According to r2SCAN ΔSCF on r2SCAN+rVV10 geometries, a surface O atom (bonded to Hf, and to Hf of the adsorbate; accepting an H bond from O; level with the adsorbate-free surface's top heavy atom) beside the adsorbed product of the step O-Hf(NEt2)3* + H2O → O-Hf(NEt2)2(OH)* + HNEt2 (earlier: Hf(NEt2)4 binds at O-H and loses NEt2 as HNEt2) on hydroxylated monoclinic HfO₂(1̄11) surface (2.3 terminal OH/nm², 2.3 bridging OH/nm²) (adsorbed at a surface density of 0.76 × 10¹⁴ per cm²) (remark: its lab check passed, but had no case like this; the product may have lower forms) has an EB(O 1s) (adsorbate-free surface E_vac = 0, calibrated to one experimental line) of 534.95 eV, an O 1s CLS relative to the substrate component of -0.25 eV, an initial-state contribution to the O 1s core-level shift relative to the substrate peak of -0.28 eV and a final-state contribution to the O 1s core-level shift relative to the substrate peak of 0.03 eV. According to PBEsol ΔSCF on r2SCAN+rVV10 geometries, a surface O atom (bonded to Si, and to Sn of the adsorbate; 0.4 Å below the adsorbate-free surface's top heavy atom) beside the adsorbed product of the step Sn-O-H* + HfCl4 → Sn-O-HfCl3* + HCl (earlier: SnCl4 binds at O-H and loses Cl as HCl, then H2O replaces the grafted group's Cl with OH, releasing HCl (three times)) on α-cristobalite SiO2(101) with 4.9 single silanols per nm² (coverage 0.61 per nm²) (remark: its lab check passed, but had no case like this; the product may have lower forms) has an EB(O 1s) (adsorbate-free surface E_vac = 0, calibrated to one experimental line) of 537.48 eV and an O 1s CLS relative to the substrate component of -0.47 eV. According to r2SCAN ΔSCF on r2SCAN+rVV10 geometries, a surface O atom (bonded to 3 Al, and to Ga of the adsorbate; 2.0 Å below the adsorbate-free surface's top heavy atom) beside intact adsorbed GaMe3 on amorphous Al₂O₃ with 7.2 F atoms/nm² (adsorbed at a surface density of 0.90 × 10¹⁴ per cm²) (remark: its lab check passed, but had no case like this; one small patch, and a learned potential made the glass; the surface is metastable, as it has a lower form; at best metastable, as a reacted form is lower; a bond of the surface opens) has an EB(O 1s) (adsorbate-free surface E_vac = 0, calibrated to one experimental line) of 538.62 eV, an O 1s CLS relative to the substrate component of 0.90 eV, an initial-state contribution to the O 1s core-level shift relative to the substrate peak of 0.98 eV and a final-state contribution to the O 1s core-level shift relative to the substrate peak of -0.08 eV. At the r2SCAN ΔSCF on r2SCAN+rVV10 geometries level, an O atom (in C5H3F6O2; bonded to H and C; donating an H bond to O) of reacted hexafluoroacetylacetone (enol) (turned into C5H3F6O2 (with H from the slab, on Si)) on Si(100)-(2×1), with one H on each dimer atom (coverage 0.85 per nm²) (remark: its lab check passed, but had no case like this; other products may be lower) shows an EB(O 1s) (adsorbate-free surface E_vac = 0, calibrated to one experimental line) of 538.13 eV.